Calculated properties

MACE-MPA-0 (machine-learned potential) run on HfPdTaTi in P4mm finished: lowest zone-centre optic mode frequency (negative when imaginary) = 109.5 cm⁻¹
MEAM (force field) run on MnFeCoNi in P3m1 finished: lowest zone-centre optic mode frequency (negative when imaginary) = 92.63 cm⁻¹
PET-MAD-S 1.6 (machine-learned potential) run on Pd8Te in I4/mmm finished: lowest zone-centre optic mode frequency (negative when imaginary) = 68.73 cm⁻¹
GGA-PBEsol run on CGaMnTi in P63mc finished: lowest zone-centre optic mode frequency (negative when imaginary) = 96.09 cm⁻¹
GGA-PBEsol run on Au3Mg2SnSr3 in Amm2 finished: lowest zone-centre optic mode frequency (negative when imaginary) = 46.73 cm⁻¹
GGA-PBEsol run on Hf5In2 in C2/m finished: lowest zone-centre optic mode frequency (negative when imaginary) = 57.37 cm⁻¹
GGA-PBEsol run on CSi6Sn in Cm finished: lowest zone-centre optic mode frequency (negative when imaginary) = 61.08 cm⁻¹
PET-OMAD-S (machine-learned potential) run on Zr2InAl in P4/mmm finished: lowest zone-centre optic mode frequency (negative when imaginary) = 101.4 cm⁻¹
GGA-PBEsol run on Ag4HfZn5 in P4/mmm finished: lowest zone-centre optic mode frequency (negative when imaginary) = 49.80 cm⁻¹
PET-OMat-S (machine-learned potential) run on Ba3Pt3Sr in R-3 finished: lowest zone-centre optic mode frequency (negative when imaginary) = 39.40 cm⁻¹
GGA-PBEsol run on HfMg2Zn3 in P4/mmm finished: lowest zone-centre optic mode frequency (negative when imaginary) = 86.16 cm⁻¹
MACE-MPA-0 (machine-learned potential) run on NbPtGe in P21/m finished: lowest zone-centre optic mode frequency (negative when imaginary) = 53.98 cm⁻¹
MACE-MPA-0 (machine-learned potential) run on Fe2Ir in C2/m finished: lowest zone-centre optic mode frequency (negative when imaginary) = 69.41 cm⁻¹
MACE-MPA-0 (machine-learned potential) run on CoCuLaP2 in I-4m2 (remark: doubtful: it relaxed to a cell whose proportions differ from the given one's by over 8%) finished: lowest zone-centre optic mode frequency (negative when imaginary) = 91.87 cm⁻¹
GGA-PBEsol run on NiSc6Zn5 in Cmmm finished: lowest zone-centre optic mode frequency (negative when imaginary) = 59.97 cm⁻¹
SevenNet-0 (machine-learned potential) run on Y5SnSe4 in I4/m finished: lowest zone-centre optic mode frequency (negative when imaginary) = 15.11 cm⁻¹